{"compound": "In2ZnCu2Se4S", "space_group": "#8", "method": "DFT (r2SCAN)", "remark": "doubtful: the gap is so narrow that the bands may be inverted", "electron band mass [m_e]": 0.05}
{"compound": "Na2ThAu2Se4", "space_group": "C2/m", "method": "DFT-PBEsol", "heat of formation [eV/atom]": -0.95}
{"compound": "Co2BaF6", "space_group": "#162", "method": "AM05+U", "largest on-site spin moment [Bohr magnetons]": 2.801}
{"compound": "YB2C2", "space_group": "I4/mcm", "method": "hybrid DFT (HSE06)", "heat of formation [eV/atom]": -0.51}